Formula & Symmetry & System & Functional & Remark & Result \\
\hline
gaseous Al(N(CH3)2)2(CH3O) & - & 10 Pa in 100 Pa of N2 & unimolecular rate theory on ωB97M-V//PBE0-D3(BJ) & this method missed its lab check on main-group rates & log10(total rate constant/s⁻¹) for single-step unimolecular thermal decomposition at 100 °C -12.1; log10(total rate constant/s⁻¹) for single-step unimolecular thermal decomposition at 200 °C -6.8; log10(total rate constant/s⁻¹) for single-step unimolecular thermal decomposition at 300 °C -3.3; log10(total rate constant/s⁻¹) for single-step unimolecular thermal decomposition at 400 °C -0.9; temperature at which the total single-step unimolecular decomposition rate constant reaches 0.01 s⁻¹ 350 °C \\
InTaS₂ & No. 187 & after r2SCAN structural relaxation & LAK & - & areal ballistic conductance for transport normal to the (0001) plane 0.204 ×10¹⁵ S/m²; areal ballistic conductance for transport normal to the (101̄0) plane 0.400 ×10¹⁵ S/m²; areal ballistic conductance for transport normal to the (112̄0) plane 0.397 ×10¹⁵ S/m²; areal ballistic conductance for transport normal to the (101̄1) plane 0.401 ×10¹⁵ S/m² \\